## Li2MnBr4 [I4_1/amd]
r²SCAN+U+rVV10 results
net magnetic moment μ: 0.00 μ_B/atom

## Zn2FeOCl5 [Pmm2]
r²SCAN+U+rVV10 results
maximum atomic magnetic moment μ_max: 3.84 Bohr magnetons
net magnetization: 0.00 T
E(lowest non-FM order) − E(FM): -141 meV per magnetic atom

## orthorhombic inverse perovskite Sr3SiO
PBE results
crystal density: 3.91 g cm⁻³
energy relative to competing phases: -10 meV/atom
energy of cohesion: 3.82 eV per atom

## Cs2AgFeF6 [Fm-3m], transition: Néel
r²SCAN+U fit to orders results
Curie–Weiss temperature Θ_CW from exchange parameters fitted to magnetic orderings: -29 K
spin-wave bandwidth (total-energy mapping method): 2 meV
magnon speed from a fit to the energies of magnetic configurations: 1.4 km/s

## UVC2 [Pnma]
r2SCAN results
formation enthalpy: -0.48 eV per atom

## LaFeNi8Zn4 [I4/mcm]
r2SCAN results
atomic volume: 13.3 Å³/atom

## CrPS [Pmn2_1]
r2SCAN results
maximum atomic magnetic moment μ_max: 2.77 Bohr magnetons
net magnetization: 0.70 T
E(lowest non-FM order) − E(FM): 20 meV per magnetic atom

## Y2Se3 (yttrium(III) selenide) [Fddd]
r2SCAN results
compression modulus: 44 GPa